Calculated properties

Task: estimate the r2SCAN+U result for triclinic Cd₂Cr₃O₈ (P1̄).
Answer: electric field gradient (EFG) V_zz at cadmium nuclei -6.55 ×10²¹ V/m² and Cd quadrupolar asymmetry parameter η_Q 0.83

Task: estimate the r2SCAN result for Mg5Zn2In4 (Pbam).
Answer: enthalpy of formation -0.10 eV/atom

Task: estimate the r2SCAN result for tetragonal Ca₂Zn₄InGe₃ (P4̄m2).
Answer: In NQCC (absolute value) 278 MHz and highest nuclear quadrupole resonance frequency of indium 46.3 MHz

Task: estimate the r2SCAN result for monoclinic AuZn₁₁In (C2/m).
Answer: ε_2 at 0.5 eV excluding the intraband (Drude) term 164, ε_2 at 0.75 eV excluding the intraband (Drude) term 120, ε_2 at 1 eV excluding the intraband (Drude) term 89, ε_2 at 1.25 eV excluding the intraband (Drude) term 60, ε_2 at 1.5 eV excluding the intraband (Drude) term 47 and ε_2 at 2 eV excluding the intraband (Drude) term 26

Task: estimate the r2SCAN+U result for rhombohedral Ba₃Co₂O₈ (R3̄m).
Answer: Pugh's ductility index (B/G) 2.28, longitudinal sound velocity 4.75 km/s, shear sound velocity 2.50 km/s, average sound velocity 2.79 km/s, Debye characteristic temperature 335 K and κ_L,min 0.88 W m⁻¹ K⁻¹

Q: What does HSE06 give for monoclinic RaFeF₆ (C2/m)?
A: The magnitude of the largest Fe magnetic moment within atomic spheres is 3.26 Bohr magnetons.

Task: estimate the r2SCAN+rVV10 result for C12H4Br4O2 (P21/c).
Answer: calculated energy band gap 1.04 eV

Task: estimate the r2SCAN result for tetragonal Ca₂CuAg (P4/mmm).
Answer: ε_2 at 3 eV excluding the intraband (Drude) term 5.3 and ε_2 at 5 eV excluding the intraband (Drude) term 3.0

Q: What does r2SCAN give for TaPd5As (P4/mmm)?
A: The ε_2 at 3 eV excluding the intraband (Drude) term is 19 and the ε_2 at 5 eV excluding the intraband (Drude) term is 8.8.

Task: estimate the r2SCAN result for tetragonal PtRuO₄ (I4₁md).
Answer: largest local spin moment inside an integration sphere 0.90 Bohr magnetons, average spin splitting within 1 eV below the valence band maximum 0.119 eV, avg. spin splitting (CBM to CBM + 1 eV) 0.091 eV and ΔE (lowest non-altermagnetic order minus lowest altermagnetic order) 16 meV per magnetic atom

Q: What does r2SCAN give for tetragonal TaNi₂Pt (I4̄m2)?
A: The real part ε_1 of the complex permittivity for 633 nm light is 20 and the imaginary part of the dielectric constant at a wavelength of 633 nm is 25.

Q: What does r2SCAN give for rhombohedral SrMgAu₄Al₂ (R3̄m)?
A: The bulk modulus K is 78 GPa.